Calculated properties

Cu2CdIn2Se5 (Cm, no. 8), -0.8% (001) biaxial strain by HSE06 → computed minimum vertical band gap 0.623 eV, E(ε) − E(0) 0.703 meV atom⁻¹, mean in-plane normal stress in the tension-positive convention -0.554 GPa
InGa2Te3 (C2/m) by rev-vdW-DF2 → E_form -0.30 eV per atom
Hf4CN3 (Cmmm, no. 65) by PBEsol → mean density of states in a window of roughly ±0.2 eV centred on EF 0.264 states/eV per atom
TlKIn2O2 (Cm, no. 8) by MACE-MPA-0 (machine-learned potential) (remark: without LO-TO splitting) → top zone-centre optical mode 350 1/cm
Ga2S2Te (R-3m, no. 166) by rev-vdW-DF2 → average volume per atom 21.7 Å3/atom
Sc2GeS4 (C2/m, no. 12) by HLE16 → conduction-band effective mass 0.99 m₀
C2H6Se6 (P21/c, no. 14), ε_[010] = -1%, uniaxial by rVV10 → hole eff. mass (directional harmonic avg.) 1.701 m₀, E(ε) − E(0) 0.069 meV atom⁻¹, longitudinal stress in uniaxial tension (+) or compression (−) -0.113 GPa
W3Co2Al3 (P-62m, no. 189) by r2SCAN+rVV10 → mean density of states in a window of roughly ±0.2 eV centred on EF 0.575 states/eV per atom
ordered TiTa0.5Nb0.5Co6 (P4/mmm, no. 123), ε_[100] = +0.8%, uniaxial by SevenNet-0 (machine-learned potential) → E(ε) − E(0) 0.204 meV atom⁻¹, longitudinal stress in uniaxial tension (+) or compression (−) 0.700 GPa
FeRh2In (P4/mmm) by PBEsol → C12 206.4 GPa, C13 166.9 GPa, C33 250.9 GPa, C44 98.90 GPa, largest local magnetic moment (spin contribution) 3.168 μB, magneto-crystalline anisotropy energy per atom (positive values indicate an easy axis) -0.157 meV atom⁻¹
CsLuZnF6 (P312, no. 149) by r2SCAN (remark: doubtful) → hole eff. mass (directional harmonic avg.) 7.228 m₀
PtSe2O8 (C2/m, no. 12) by r2SCAN+rVV10 → conduction-band effective mass 2.53 m₀
RbAlAsH (P63mc, no. 186), with the lattice vectors of RbAlPH by r2SCAN → C13 26.20 GPa, C33 66.94 GPa, C44 27.51 GPa, Hill-averaged Poisson ratio 0.268, longitudinal wave velocity of the polycrystalline aggregate 4.871 km s⁻¹, isotropic aggregate VS 2.743 km s⁻¹
Fe3CoPtNi7 (Pmmm, no. 47) by EAM (force field) → GH 63.11 GPa, VRH Young's modulus 168.2 GPa, Hill-averaged Poisson ratio 0.333, longitudinal wave velocity of the polycrystalline aggregate 4.963 km s⁻¹, isotropic aggregate VS 2.485 km s⁻¹, Debye temperature (elastic) 370.1 K
FeAg3 (Pm-3m, no. 221) by PET-OMat-S (machine-learned potential) (remark: not the ground state) → bulk modulus B 98 GPa
B3N (Cmmm, no. 65) by LDA → mean density of states in a window of roughly ±0.2 eV centred on EF 0.136 states/eV per atom
C6H13ClN2 (Cmc21, no. 36), external pressure of 3 GPa by rVV10 (remark: doubtful: two programs disagree under rVV10) → conduction-band effective mass 1.05 m₀
NbV2Se4Te2 (P3m1, no. 156), FM spin arrangement by MS-B86bl → total magnetic moment per atom 0.32 Bohr magnetons per atom
Tm2O2Te (P-3m1) by PBEsol+SOC → mean density of states in a window of roughly ±0.2 eV centred on EF 3.186 states/eV per atom, largest local magnetic moment (spin contribution) 1.408 μB, largest single-atom μ_orb (magnitude) 2.517 μB
ScTaN2O (P4mm, no. 99) by LDA → average volume per atom 13.2 Å3/atom
FeTi2S4 (Fd-3m, no. 227), external pressure of 2 GPa by r2SCAN → mean density of states in a window of roughly ±0.4 eV centred on EF 0.690 states/eV per atom, spin polarization near EF 20.02 %, largest local magnetic moment (spin contribution) 2.750 μB
Ti3S2Se2Te2 (P3m1, no. 156) by TASK → mean density of states in a window of roughly ±0.2 eV centred on EF 0.507 states/eV per atom
ordered Si0.5Ge1.5N2O (P1, no. 1), +4.5% (001) biaxial strain by GW (G0W0@HSE06) → computed energy band gap 5.32 eV
ordered Cd0.2Mg0.8Se0.2Te0.8 (Imm2, no. 44) by r2SCAN+rVV10 → average volume per atom 32.1 Å3/atom